Simulation summary

- Mg2Cd5HgS8 [Fmm2]: DFT-r2SCAN enthalpy of formation -0.93 eV atom⁻¹
- RbO4Br [Pnma], neutral H interstitial, 48-atom cell, from the pure elements: vdW-DF-C09 (remark: doubtful: it includes the strain energy of another functional's geometry) energy of formation -1.15 eV
- In$_2$AlTe$_4$ [No. 121]: DFT-r2SCAN density of states N(E) averaged over approximately E$_F$ ± 0.4 eV 0.321 states/eV per atom
- Fe$_3$Al$_5$ [No. 123]: PET-OMat-S (machine-learned potential) average volume per atom 12.5 Å3/atom
- Si4PN3 [C2/m]: DFT-r2SCAN calculated electronic band gap 0.29 eV
- A15 Ti$_3$Pd, Hg replacing Pd (Hg$_{\mathrm{Pd}}$), 1 in 8: r2SCAN+SOC density of states N(E) averaged over approximately E$_F$ ± 0.4 eV 1.208 states/eV per atom
- ZrVN2 [P3m1]: r2SCAN+D3(BJ) density of states N(E) averaged over approximately E$_F$ ± 0.4 eV 0.573 states/eV per atom
- CoCuAl [No. 11], (100) facet, 7.7 Å film: DFT-r2SCAN (remark: doubtful: the cells may be in different spin or electronic states, so their differences needn't come from the stated change) E$_{vac}$ − E$_F$ 4.49 eV
- Mg$_2$Cd$_3$S$_5$ [No. 44], (100) facet, 8.1 Å film: mTASK ionization potential (IP) 6.45 eV
- HfSeH2 [R-3m], sheet, 2 layers: HSE06+D3 electron affinity 4.55 eV
- AuGa$_5$Te$_8$ [No. 111]: DFT-r2SCAN enthalpy of formation -0.36 eV atom⁻¹
- 2H-vanadium diselenide [No. 194], 2D slab, 1 layer: HSE03 net magnetization 0.33 Bohr magnetons per atom